Simulation summary

Compound; Space group; Theory; Result
BeMg2ZnSeTe3; Amm2; vdW-DF3-opt1; calculated Eg 1.18 eV
ZrCuGe2; P4/nmm; r²SCAN+rVV10; volume 16.3 Å^3/atom